{"formula": "Lu7Y8ScO32", "sg": "Cm, #8", "xc": "DFT-r2SCAN", "shear modulus [GPa]": 69, "Young's modulus (Y) [GPa]": 182}
{"formula": "Sc3Pt2", "sg": "P-3m1", "xc": "DFT-r2SCAN", "shear modulus [GPa]": 49, "Young's modulus (Y) [GPa]": 128}
{"formula": "ε-tricopper antimonide", "sg": "Pmmn, #59", "xc": "DFT-PBEsol", "shear modulus [GPa]": 26, "Young's modulus (Y) [GPa]": 72}
{"formula": "CsSbTeO6", "sg": "Imma, #74", "xc": "r2SCAN+rVV10", "shear modulus [GPa]": 91, "Young's modulus (Y) [GPa]": 223}
{"formula": "Ti3Fe7O15", "sg": "P-1, #2", "xc": "r2SCAN+U", "shear modulus [GPa]": 73, "Young's modulus (Y) [GPa]": 195}
{"formula": "Ni5Ba2Ge4", "sg": "C2/m, #12", "xc": "DFT-r2SCAN", "shear modulus [GPa]": 27, "Young's modulus (Y) [GPa]": 72}
{"formula": "Ru7Ta", "sg": "P-6m2, #187", "xc": "DFT-r2SCAN", "shear modulus [GPa]": 165, "Young's modulus (Y) [GPa]": 422}
{"formula": "Fe9Nb2Er", "sg": "R-3m, #166", "xc": "DFT-r2SCAN", "shear modulus [GPa]": 89, "Young's modulus (Y) [GPa]": 225}
{"formula": "GdAg2Au", "sg": "Pmmn", "xc": "DFT-r2SCAN", "shear modulus [GPa]": 23, "Young's modulus (Y) [GPa]": 64}
{"formula": "Pt2Sn3", "sg": "P63/mmc", "xc": "DFT-r2SCAN", "shear modulus [GPa]": 35, "Young's modulus (Y) [GPa]": 97}
{"formula": "NbLa3O7", "sg": "Cmcm, #63", "xc": "DFT-r2SCAN", "shear modulus [GPa]": 70, "Young's modulus (Y) [GPa]": 178}
{"formula": "Chevrel-phase Mo6LaSe8", "xc": "DFT-r2SCAN", "shear modulus [GPa]": 34, "Young's modulus (Y) [GPa]": 89}